Simulation summary

Formula; Symmetry; Case; Functional; Mean density of states in a window of roughly ±0.2 eV centred on EF [states/eV per atom]; Mean carrier speed at the Fermi energy [10⁵ m/s]; Strain energy Es [meV atom⁻¹]; Tangential stress [GPa]
TiHfGe2; #38; +3% shear strain between [001] and [100]; PBEsol; 0.476; 3.848; 0.633; 0.312